Crystal & Space group & System & Method & Remark & Result \\
\hline
PtV2S6 & C2/m & at 6 GPa & PBEsol+DMFT & - & largest screened d-shell local moment in the paramagnetic phase 0.054 μ_B; maximum instantaneous local moment of a d shell 1.749 μ_B; quasiparticle mass enhancement 1.058 \\
MnFe2Si & Pm-3m & - & PBEsol+DMFT & not the ground state & largest screened d-shell local moment in the paramagnetic phase 3.037 μ_B; maximum instantaneous local moment of a d shell 3.331 μ_B \\
Zr2VSi2 & P4/mbm & - & PBEsol+DMFT & - & largest screened d-shell local moment in the paramagnetic phase 0.507 μ_B; maximum instantaneous local moment of a d shell 1.984 μ_B; quasiparticle mass enhancement 1.303 \\
nickel disulfide & R-3m, no. 166 & - & PBEsol+DMFT & - & largest screened d-shell local moment in the paramagnetic phase 0.104 μ_B; maximum instantaneous local moment of a d shell 1.121 μ_B; quasiparticle mass enhancement 1.158 \\